First-principles data

Task: estimate the rev-vdW-DF2 result for an ordered monolayer of the phosphonic acid C6H7O3P (R-PO(OH)2 → RPO3H* + ½ H2, R = phenyl) on bare β-Mo2N(001) (3.69 molecules per nm², 2 per cell) (remark: r2SCAN+rVV10's magnetism here may be an artefact; protons moved, so the layer isn't quite the equation's product).
Answer: mean number of bonds to the surface 3 per molecule and mean bond length from the molecule's O to the surface's Mo 2.17 Å

Task: estimate the rev-vdW-DF2 result for an ordered monolayer of the sulfonic acid C6H6O3S (R-SO3H → RSO3* + H*, R = phenyl, H* on a surface anion) on wurtzite ZnO, clean (10-10) surface (2.98 molecules per nm², 1 per cell).
Answer: mean number of bonds to the surface 2 per molecule and mean bond length from the molecule's O to the surface's Zn 2.00 Å

Task: estimate the rev-vdW-DF2 result for an ordered monolayer of C6H6O (R-OH → RO* + ½ H2, R = phenyl) on clean RuAl(110) surface (3.19 molecules per nm², 2 per cell) (remark: r2SCAN+rVV10's magnetism here may be an artefact; a ring has leant over, and binds through its carbons).
Answer: mean number of bonds to the surface 5 per molecule, mean bond length from the molecule's O to the surface's Al 2.03 Å, mean bond length from the molecule's O to the surface's Ru 2.34 Å, mean bond length from the molecule's C to the surface's Ru 2.29 Å and bond length from the molecule's C to the surface's Al 2.25 Å

Q: What does rev-vdW-DF2 give for an ordered monolayer of the phosphonic acid C6H7O3P (R-PO(OH)2 → RPO3H* + ½ H2, R = phenyl) on bare CoSi2(111), ending in a Si-Co-Si trilayer (3.28 molecules per nm², 2 per cell) (remark: a proton has passed between the heads, so the equation gives their average form)?
A: The mean number of bonds to the surface is 1.5 per molecule and the mean bond length from the molecule's O to the surface's Si is 1.74 Å.

Task: estimate the rev-vdW-DF2 result for an ordered monolayer of the phosphonic acid C6H7O3P (R-PO(OH)2 → RPO3H* + H*, R = phenyl, H* on a surface anion) on bare β-Ga2O3(010) (1.46 molecules per nm², 1 per cell) (remark: protons moved, so the layer isn't quite the equation's product).
Answer: mean number of bonds to the surface 2 per molecule and mean bond length from the molecule's O to the surface's Ga 1.84 Å

Task: estimate the rev-vdW-DF2 result for an ordered monolayer of C6H6O (R-OH → RO* + ½ H2, R = phenyl) on bare W(110) (3.54 molecules per nm², 1 per cell).
Answer: mean number of bonds to the surface 5 per molecule, bond length from the molecule's O to the surface's W 2.02 Å and mean bond length from the molecule's C to the surface's W 2.44 Å